Simulation summary

crystal	space group	case	functional	remark	maximum zone-center phonon frequency (no LO-TO splitting) [cm-1]
ScZnBi	I4/mmm	-	PET-MAD-S 1.6 (machine-learned potential)	without LO-TO splitting	248
USn	R-3m	+2.4% uniaxial strain along [0001]	PBEsol	without LO-TO splitting	137